Calculated properties

Within rev-vdW-DF2, the reaction Ti(N(CH3)2)2(Cp)* → Ti(N(CH3)2)(Cp)* + N(CH3)2* on N/Ti-terminated TiN(100) is found to have a dTS(Ti-N), breaking bond of 3.61 Å, a magnitude of the imaginary vibrational wavenumber at the saddle point, slab kept rigid of 151 cm-1, a total net Bader charge of the adsorbed species in the TS geometry of -0.40 e and a zero-point energy correction to the forward activation energy of -0.08 eV.
Within rev-vdW-DF2, the reaction Ti(N(CH3)2)2(Cp)* → Ti(N(CH3)2)(Cp)* + N(CH3)2* on Si-terminated C54-TiSi2(111) is found to have a dTS(Ti-N), breaking bond of 3.64 Å, a magnitude of the imaginary vibrational wavenumber at the saddle point, slab kept rigid of 52 cm-1, a total net Bader charge of the adsorbed species in the TS geometry of -0.52 e and a zero-point energy correction to the forward activation energy of -0.07 eV.
the reaction Ti(CH3NCH2)(N(CH3)2)Cl2* → Ti(N(CH3)2)Cl2* + CH3NCH2* on Al-terminated γ-TiAl(110) was studied in rev-vdW-DF2, where its dTS(Ti-N), breaking bond equals 3.36 Å, its magnitude of the imaginary vibrational wavenumber at the saddle point, slab kept rigid equals 125 cm-1, its total net Bader charge of the adsorbed species in the TS geometry equals -2.34 e and its zero-point energy correction to the forward activation energy equals -0.04 eV.
the reaction Ti(N(CH3)2)4* → Ti(N(CH3)2)3* + N(CH3)2* on Si-terminated TiSi(210) (axes b < c < a) was studied in rev-vdW-DF2 (remark: the barrier may be too low, as DFT didn't follow the whole path), where its dTS(Ti-N), breaking bond equals 2.72 Å, its magnitude of the imaginary vibrational wavenumber at the saddle point, slab kept rigid equals 44 cm-1, its total net Bader charge of the adsorbed species in the TS geometry equals -0.21 e and its zero-point energy correction to the forward activation energy equals 0.02 eV.
the conversion of Ti(N(CH₃)₂)Cl₂* to TiCl₂* plus N(CH₃)₂* on the Al₃Ti(110) slab terminated by aluminum was studied in rev-vdW-DF2, where its dTS(Ti-N), breaking bond equals 3.23 Å, its magnitude of the imaginary vibrational wavenumber at the saddle point, slab kept rigid equals 145 cm-1, its total net Bader charge of the adsorbed species in the TS geometry equals -1.25 e and its zero-point energy correction to the forward activation energy equals -0.03 eV.